{"compound": "Hf2Ga6C", "space_group": "Fm-3m", "method": "PBEsol", "mass density [g/cm3]": 9.143, "lattice constant a [angstrom]": 8.301, "average Hf-site bond length (12 nearest neighbors) [angstrom]": 2.936}